Relaxed structures from a DFT study of these cases:
- the reaction AlCl3* + N2H4(g) → AlCl3(N2H4)* at a top Al atom (originally bonded to 3 O) on bare α-Al2O3(0001)
- the reaction AlCl3(N2H4)* + 3 H* (on O) → Al vacancy holding 3 H + AlCl3(N2H4)(g) at a top Al atom (originally bonded to 3 O) on bare α-Al2O3(0001)
- the reaction Al* + 3 HCl(g) + N2H4(g) → Al vacancy holding 3 H + AlCl3(N2H4)(g) at a top Al atom (originally bonded to 3 O) on bare α-Al2O3(0001)
- the etch reaction 1/2 Al2O3(s) + 3 HCl(g) + N2H4(g) → AlCl3(N2H4)(g) + 1.5 H2O(g) of bulk Al2O3 (R-3c)
- a top Al atom (originally bonded to 3 O) carrying 3 Cl (the surface has 3 H on its O atoms) on bare α-Al2O3(0001)
- a top Al atom (originally bonded to 3 O) carrying 3 Cl and 1 N2H4 (the surface has 3 H on its O atoms) on bare α-Al2O3(0001)

They can include metastable forms and reference structures, such as a clean host or a free molecule. Learned potentials proposed many of the starting structures, and made any amorphous part.

A slab (56 Al, 3 Cl, 7 H, 2 N and 84 O atoms), relaxed in r2SCAN+rVV10 with the first 35 atoms held:
152
Lattice="12.5758 0 0 -6.2879 10.891 0 0 0 27.5" pbc="T T F"
Al 0.001 0 6
Al 8.085 1.556 6
Al 3.594 3.112 6
Al -0.897 4.668 6
Al 7.187 6.224 6
Al 2.696 7.78 6
Al -1.796 9.335 6
O 11.002 0.59 6.137
O 1.299 1.069 6.137
O 3.871 1.453 6.137
O 6.511 2.146 6.137
O 9.383 2.625 6.137
O -0.621 3.009 6.137
O 2.019 3.702 6.137
O 4.892 4.181 6.137
O 7.464 4.565 6.137
O -2.472 5.258 6.137
O 0.401 5.737 6.137
O 2.972 6.121 6.137
O 5.612 6.814 6.137
O -4.091 7.293 6.137
O -1.519 7.677 6.137
O 1.121 8.369 6.137
O 3.994 8.848 6.137
O 6.565 9.233 6.137
O -3.37 9.925 6.137
O -0.498 10.404 6.137
O 2.074 10.789 6.137
Al 5.391 1.038 7.002
Al 0.899 2.594 7.002
Al 8.984 4.149 7.002
Al 4.492 5.705 7.002
Al 0.001 7.261 7.002
Al -4.491 8.817 7.002
Al 3.594 10.373 7.002
Al 2.696 0.515 7.279
Al 10.781 2.076 7.286
Al 6.292 3.629 7.282
Al 1.796 5.186 7.283
Al -2.694 6.74 7.282
Al 5.39 8.301 7.284
Al 0.898 9.857 7.282
O 4.275 0.06 8.272
O 6.794 0.567 8.289
O 9.593 0.935 8.284
O -0.218 1.621 8.281
O 2.295 2.116 8.274
O 5.11 2.492 8.267
O 7.867 3.182 8.289
O 10.379 3.67 8.281
O 0.614 4.047 8.288
O 3.388 4.729 8.282
O 5.89 5.224 8.291
O 8.697 5.603 8.288
O -1.109 6.282 8.277
O 1.408 6.78 8.282
O 4.203 7.155 8.285
O 6.97 7.841 8.277
O -3.089 8.334 8.274
O -0.285 8.704 8.271
O 2.475 9.402 8.275
O 4.996 9.901 8.286
O -4.78 10.263 8.273
Al 3.6 3.097 9.118
Al 0.009 0.004 9.18
Al 8.088 1.568 9.184
Al -0.907 4.662 9.173
Al 7.185 6.227 9.169
Al 2.696 7.788 9.162
Al -1.794 9.334 9.162
Al 5.406 1.022 9.61
Al 0.891 2.596 9.611
Al 8.988 4.148 9.624
Al 4.496 5.704 9.607
Al -0.001 7.261 9.574
Al -4.495 8.808 9.568
Al 3.587 10.389 9.582
O 1.106 0.961 10.449
O 3.886 1.664 10.427
O 3.799 8.764 10.449
O -0.682 10.27 10.436
O 8.363 0.116 10.481
O 11.173 0.493 10.495
O 6.665 2.068 10.491
O 9.177 2.525 10.487
O -0.631 3.226 10.47
O 2.227 3.628 10.456
O 4.725 4.053 10.505
O 7.468 4.798 10.487
O -2.281 5.138 10.477
O 0.211 5.646 10.478
O 2.986 6.295 10.5
O 5.793 6.708 10.468
O 8.298 7.192 10.481
O -1.51 7.862 10.467
O 1.293 8.244 10.476
O 6.585 9.434 10.484
O -3.211 9.788 10.459
Al 2.706 0.504 11.441
Al 6.315 3.678 11.406
Al 1.755 5.179 11.416
Al -2.681 6.708 11.436
Al 5.389 8.326 11.448
Al 10.767 2.08 11.459
Al 0.874 9.884 11.475
Al 3.6 3.048 11.638
Al 2.682 7.793 11.728
Al -1.796 9.309 11.734
Al 0.009 0.066 11.784
Al 8.061 1.577 11.779
Al -0.908 4.646 11.771
Al 7.156 6.216 11.754
O 2.456 1.999 12.487
O -2.202 10.833 12.532
O 6.908 0.477 12.588
O 9.595 1.155 12.64
O 10.493 3.556 12.6
O 0.655 4.221 12.602
O 5.991 5.124 12.636
O 8.7 5.742 12.589
O -1.288 6.178 12.637
O 1.611 6.629 12.617
O 4.208 7.441 12.563
O 6.782 7.736 12.639
O -2.929 8.186 12.605
O -0.277 8.899 12.615
O 2.279 9.314 12.605
O 5.17 9.819 12.61
O -4.766 10.49 12.616
O -0.357 1.598 12.672
O 7.597 3.105 12.655
H 8.322 3.752 12.735
Al -4.495 8.829 12.665
O 3.388 4.494 12.812
Al 0.027 7.24 12.758
Al 3.582 10.379 12.756
O 4.955 2.56 12.882
Al 0.986 2.603 13.088
Al 4.485 5.873 13.07
Al 5.356 0.83 13.248
H 10.606 3.263 13.505
H 8.938 5.994 13.484
Al 4.159 3.526 14.222
H 6.576 3.077 14.379
H 6.885 5.189 14.711
N 6.012 3.485 15.137
Cl 2.235 2.84 15.224
Cl 4.036 5.749 15.266
Cl 5.211 0.611 15.402
N 6.834 4.614 15.552
H 6.054 2.797 15.886
H 6.268 5.154 16.198

A slab (56 Al, 3 Cl, 7 H, 2 N and 84 O atoms), relaxed in r2SCAN+rVV10 with the first 35 atoms held:
152
Lattice="12.5758 0 0 -6.2879 10.891 0 0 0 27.5" pbc="T T F"
Al 0.001 0 6
Al 8.085 1.556 6
Al 3.594 3.112 6
Al -0.897 4.668 6
Al 7.187 6.224 6
Al 2.696 7.78 6
Al -1.796 9.335 6
O 11.002 0.59 6.137
O 1.299 1.069 6.137
O 3.871 1.453 6.137
O 6.511 2.146 6.137
O 9.383 2.625 6.137
O -0.621 3.009 6.137
O 2.019 3.702 6.137
O 4.892 4.181 6.137
O 7.464 4.565 6.137
O -2.472 5.258 6.137
O 0.401 5.737 6.137
O 2.972 6.121 6.137
O 5.612 6.814 6.137
O -4.091 7.293 6.137
O -1.519 7.677 6.137
O 1.121 8.369 6.137
O 3.994 8.848 6.137
O 6.565 9.233 6.137
O -3.37 9.925 6.137
O -0.498 10.404 6.137
O 2.074 10.789 6.137
Al 5.391 1.038 7.002
Al 0.899 2.594 7.002
Al 8.984 4.149 7.002
Al 4.492 5.705 7.002
Al 0.001 7.261 7.002
Al -4.491 8.817 7.002
Al 3.594 10.373 7.002
Al 2.695 0.517 7.279
Al 10.783 2.076 7.286
Al 6.289 3.63 7.281
Al 1.796 5.186 7.283
Al -2.693 6.74 7.282
Al 5.388 8.3 7.283
Al 0.899 9.855 7.284
O 4.276 0.06 8.279
O 6.794 0.567 8.291
O 9.594 0.933 8.286
O -0.22 1.617 8.281
O 2.298 2.109 8.27
O 5.107 2.488 8.269
O 7.866 3.18 8.288
O 10.379 3.672 8.28
O 0.609 4.046 8.279
O 3.387 4.733 8.277
O 5.89 5.227 8.284
O 8.697 5.605 8.284
O -1.109 6.284 8.279
O 1.403 6.785 8.28
O 4.204 7.161 8.282
O 6.971 7.843 8.276
O -3.088 8.335 8.277
O -0.285 8.708 8.274
O 2.478 9.401 8.284
O 4.996 9.9 8.292
O -4.781 10.261 8.276
Al 3.591 3.102 9.131
Al 0.008 0.003 9.184
Al 8.091 1.567 9.176
Al -0.899 4.664 9.175
Al 7.183 6.229 9.161
Al 2.696 7.78 9.175
Al -1.79 9.332 9.163
Al 5.398 1.028 9.604
Al 0.889 2.595 9.608
Al 8.998 4.151 9.614
Al 4.485 5.71 9.602
Al 0.007 7.253 9.579
Al -4.497 8.811 9.565
Al 3.588 10.382 9.584
O 1.1 0.955 10.447
O 2.211 3.61 10.424
O 8.36 0.118 10.491
O 11.169 0.487 10.505
O 3.9 1.669 10.459
O 6.662 2.065 10.5
O 9.179 2.524 10.479
O -0.636 3.224 10.464
O 4.728 4.049 10.477
O 7.476 4.804 10.467
O -2.281 5.141 10.471
O 0.219 5.645 10.491
O 2.975 6.33 10.471
O 5.79 6.708 10.465
O 8.296 7.199 10.483
O -1.505 7.867 10.473
O 1.285 8.257 10.485
O 3.801 8.771 10.476
O 6.588 9.426 10.499
O -3.211 9.792 10.466
O -0.683 10.283 10.451
Al 2.694 0.516 11.438
Al 6.32 3.695 11.361
Al -2.686 6.707 11.434
Al 10.776 2.085 11.458
Al 1.796 5.165 11.474
Al 5.38 8.308 11.475
Al 0.875 9.877 11.478
Al 3.568 3.093 11.665
Al 7.148 6.217 11.744
Al 2.683 7.785 11.747
Al -1.804 9.313 11.735
Al 0.009 0.062 11.792
Al 8.075 1.58 11.764
Al -0.905 4.652 11.766
O 2.452 1.993 12.487
O 6.915 0.498 12.619
O 9.597 1.158 12.642
O 7.62 3.12 12.624
O 10.482 3.561 12.591
O 0.621 4.218 12.618
O 3.238 4.597 12.594
O 5.988 5.104 12.6
O 8.691 5.738 12.577
O -1.307 6.182 12.634
O 1.586 6.657 12.63
O 4.205 7.394 12.598
O 6.779 7.725 12.645
O -2.934 8.19 12.601
Al -4.505 8.825 12.623
O -0.288 8.918 12.628
O 2.277 9.32 12.615
O 5.174 9.809 12.625
O -4.764 10.489 12.619
O -2.212 10.834 12.555
O -0.355 1.599 12.674
H 8.355 3.763 12.677
Al 0.003 7.251 12.728
Al 3.588 10.381 12.729
O 4.949 2.637 12.925
Al 4.436 5.77 13.005
Al 5.341 0.89 13.146
Al 0.991 2.611 13.098
H 10.623 3.272 13.493
H 8.938 5.958 13.477
H 6.919 3.115 14.268
H 6.994 5.245 14.463
Al 4.466 3.224 14.564
N 6.441 3.486 15.117
Cl 2.225 2.87 15.212
N 7.155 4.739 15.335
Cl 4.178 5.43 15.256
Cl 4.98 1.021 15.386
H 6.715 2.869 15.876
H 6.62 5.248 16.031

A molecule (1 Al, 3 Cl, 4 H and 2 N atoms), relaxed in r2SCAN+rVV10:
10
pbc="F F F"
Al 1.053 0.404 0.662
Cl 0.921 2.02 2.004
Cl 1.294 -1.523 1.501
Cl 2.091 0.742 -1.149
N -0.796 0.258 -0.021
N -1.007 -0.818 -1
H -1.472 0.096 0.724
H -1.108 1.115 -0.474
H -0.308 -0.639 -1.72
H -0.669 -1.655 -0.526
